Computed values

DFT-PBEsol predicts that the (010) surface of FePdNi [Imm2] (3.5 Å film) has an electron work function of 4.69 eV.